Computed values

orthorhombic Pd6Ge2Bi (Pnma); r²SCAN+rVV10; bulk modulus K 144 GPa
monoclinic Zn4Be3H4Te5 (C2); r²SCAN+rVV10; bulk modulus K 45 GPa
orthorhombic Mn6Pd7Ge5 (Imm2); r²SCAN; bulk modulus K 122 GPa
α-OsP4; r²SCAN; bulk modulus K 177 GPa